Computed values

With rev-vdW-DF2, we obtain for C2H4 adsorbed on bare Ru(0001) (coverage 0.99 per nm², intact) a closest bonding distance of adsorbate C to surface Ru of 2.19 Å.
Calculations on the cyclo[C(CHCH₃)CHCHCHCH] ring on the Ru/Si termination of CsCl-type RuSi(110) with rev-vdW-DF2 yield a shortest interfacial C–Ru bond, adsorbate C to surface Ru of 2.30 Å and a longest intra-adsorbate C-C bond length of 1.49 Å.